DFT results

Q: What does DFT-HSE06 give for interstitial hydrogen in amorphous indium gallium oxide (In:Ga = 2:1) (180-atom sample no. 8, Fermi level at the conduction band minimum, against ½H2) (remark: a learned potential made the glass; not checked against measurements)?
A: The defect formation energy at the lowest-energy site, q = +1 is -1.32 eV and the energy of formation at the most favourable site (charge -1, only the hydride included at -1) is 1.21 eV.

Task: estimate the r²SCAN on HSE06 geometries result for substitutional scandium on the silicon site (Sc_Si) in alpha-quartz SiO2 (P3221, no. 154) (charge 0, spin 1/2, about C1 symmetry, nucleus: O with 2 Si at 1.60 to 1.63 Å, 2.52 Å from the atom with the most spin) (remark: HSE06, which gave the structure, may spread the hole too far).
Answer: ¹⁷O quadrupole coupling constant -4.74 MHz and N↑ − N↓ in the atom's Voronoi cell 0.097 electrons

Q: What does DFT-r2SCAN give for substitutional cerium on the gallium site (Ce_Ga) in beta-Ga2O3 (C2/m, no. 12) (on the 4i site with 6 O neighbours at a mean 2.00 Å)?
A: The unpaired electron number in the q = +1 state is 0.0 and the unpaired electron number in the q = 0 state is 1.

Task: estimate the DFT-r2SCAN result for the platinum–vacancy pair moving on the niobium sublattice in body-centered cubic Nb (path: the lowest for long-range travel) (remark: an unconfirmed saddle; the same calculation in PBEsol missed its lab check).
Answer: lowest eigenvalue of the saddle-point elastic dipole tensor relative to the orientation-averaged ground state (positive for lattice expansion) -4.3 eV, middle principal value of the elastic dipole difference between the transition state and the orientational average of the ground state, positive for expansion 3.2 eV and largest principal value of the saddle-point elastic dipole tensor relative to the orientationally averaged ground-state dipole tensor (positive for lattice expansion) 3.2 eV